Calculated properties

We ran PET-OMat-S (machine-learned potential) on rhombohedral Zn7S4Se3 [R3m] and found that its B0 is 62 GPa.
When GaAl4P4As [R3m] (at 6 GPa) is calculated with r²SCAN, the electron band mass is 0.32 m0.